We ran HSE06 on a two-dimensional (2D) nanosheet of Mo2SSe2Te and found that its calculated maximum bandgap in the neighbourhood of the Fermi energy is 1.847 eV and its calculated HOMO-LUMO gap is 1.847 eV.

When the MoIr2 (010) surface (space group Cmcm, No. 63) (14.3 Å slab) is calculated with HSE06 (remark: doubtful: it includes the strain energy of another functional's geometry), the γ_surf is 3.69 J/m².

We ran HSE06 on the KCuTe (11-20) surface (space group P-6m2, No. 187) (19.7 Å slab) and found that its γ_surf is 0.33 J/m².

When the (100) surface of ScPtPdZn (space group I-4m2) (6.1 Å film) is calculated with r2SCAN, the γ_surf is 1.61 J/m².

We ran HSE06 on the (100) surface of MgNiP (space group P4/nmm) (11.3 Å film) and found that its density of states within about 0.2 eV of the Fermi energy is 0.393 states/eV per atom.

We ran r2SCAN on the beta-molybdenum digermanide (100) surface (6.6 Å slab) and found that its WF is 4.68 eV.

We ran r2SCAN on C substituting for As (site 2 of 2) in In4PAs2Sb (space group I-4) (1 in 8) and found that its unit-cell edge length a is 6.075 angstrom, its c-axis lattice parameter is 12.29 angstrom, its average nearest-neighbor distance at the 4-coordinate dopant site is 2.250 angstrom and its relative change in volume per atom is -3.353 %.

We ran HSE06+D3 on a sheet of ZrSnS2Se2 (space group C2/m) (2 layers) and found that its calculated minimum direct band gap is 1.589 eV.

We ran HSE06 on the point defect Na_Hg in CuHg2GaSe4 (space group I-42m, No. 121) (substituted fraction x = 1/8) (remark: doubtful: it includes the strain energy of another functional's geometry) and found that its substitution energy E_sub is -0.39 eV.

When the (10-10) surface of ScAu5 (space group P-62m) (17.3 Å film) is calculated with HISS, the WF is 4.58 eV.

We ran HSEsol on the Ti2MoAu (110) surface (space group P4/mmm, No. 123) (6.8 Å slab) (remark: doubtful: it includes the strain energy of another functional's geometry) and found that its γ_surf is 2.29 J/m².

We ran r2SCAN+rVV10 on the point defect Ag_Sb (site 3 of 3) in hexagonal Sb2Te (space group P-3m1, No. 164) (Ag doping level: 4.17%) and found that its unit-cell edge length a is 4.281 angstrom, its c-axis lattice parameter is 17.61 angstrom, its average nearest-neighbor distance at the 3-coordinate dopant site is 2.828 angstrom and its relative change in volume per atom is -2.420 %.